r²SCAN run on YNb3O6 [P-62m] finished: calculated band gap = 1.43 eV
r²SCAN run on AlRe₂Ti [Fm3̄m] finished: calculated band gap = 0.00 eV